First-principles data

formula & case & functional & remark & result \\
\hline
amorphous In-Ga-Zn oxide (In:Ga:Zn = 1:3:6) & Ga atom (bonded to 4 O; 3.02 Å from the defect) at an O vacancy holding one H (charge +1; as H on metal; the missing O was bonded to 2 Ga and 2 Zn; nearest metals Ga at 1.9 Å, Zn at 2.1 Å, Zn at 2.5 Å, Ga at 3.0 Å and Zn at 3.1 Å) & HSE06 on r²SCAN geometries & such values missed their lab check; a learned potential made the glass & gallium-71 quadrupolar coupling C_Q 22.7 MHz \\
gaseous ZrCpCl & name: chloro(cyclopentadienyl)zirconium & CCSD(T)//ωB97X-D3(BJ) & not checked against measurements; a ground state's spin is unsure & adiabatic electron affinity E$_{ea}$ 0.79 eV; anion vertical electron detachment energy (VEDE) 0.82 eV \\